Calculated properties

crystal; case; theory; remark; theoretical mean energy of the lowest impurity band in the gap above the valence band edge [eV]; theoretical onset of the lowest impurity band in the gap relative to E_VBM [eV]; theoretical upper edge of the lowest in-gap impurity band above the VBM [eV]; lowest gap impurity band occupation [%]; As site-projected fraction of the lowest impurity band in the gap [%]; share on As's neighbours of the lowest impurity band in the gap [%]
AlN (P63mc) with As on 2.78% of the N sites (1.3×10²¹ cm⁻³); periodic array of neutral dopants, at the undoped r2SCAN lattice, no spin-orbit coupling; HSE06 on r2SCAN geometries; "not checked against measurements; the valence band edge is ill-defined"; 0.65; 0.59; 0.86; 100; 41; 16